First-principles data

exchange reaction InF3(g) + AlH3(g) → InHF2(g) + AlH2F(g); CCSD(T)//ωB97X-D3(BJ) (remark: not checked against measurements); enthalpy of reaction at 298 K: -172.6 kJ mol⁻¹